First-principles data

r2SCAN run on Ca₃GeN₃ (R3̄), neutral nitrogen vacancy, 28-atom cell finished: calculated widest gap near the Fermi level = 0.327 eV, calculated gap between filled and empty levels = 0.327 eV
PBEsol run on CoVO₄ (C2/m) finished: bulk modulus = 195 GPa